amorphous Ge36Te39S25
functional: r2SCAN+rVV10
remark: a learned potential made the glass
density: 4.555 g/cm³
Young's modulus: 22.856 GPa
mean coordination: 2.727
mean bond length: 2.496 Å
formation energy: -0.071 eV/atom

a-Ta18.3La10.6Hf3.2O67.9
functional: r2SCAN+rVV10
remark: a learned potential made the glass
density: 7.396 g/cm³
Young's modulus: 81.654 GPa
mean coordination of the cations: 6.238
mean bond length: 2.181 Å
formation energy: -3.367 eV/atom

a-Y16.2Al14.5Hf11.9O32.1N25.2
functional: r2SCAN+rVV10
remark: a learned potential made the glass
density: 6.08 g/cm³

a-La10.9Zr10.9Y7.1Ta6.3O64.7
functional: r2SCAN+rVV10
remark: a learned potential made the glass
density: 6.215 g/cm³
Young's modulus: 109.499 GPa
mean coordination of the cations: 6.512
mean bond length: 2.270 Å
formation energy: -3.638 eV/atom